compound  space group  method  remark  total energy per atom referenced to the zinc-blende (B3) structure [meV atom⁻¹]
ZnTe  P6422, no. 181  SOGGA  -  108.9
BAs  Fm-3m, no. 225  HSE06  doubtful: it includes the strain energy of another functional's geometry  1073
wurtzite BP  -  r2SCAN  -  13.73
BeO  P42/mnm, no. 136  Tersoff (force field)  -  162.8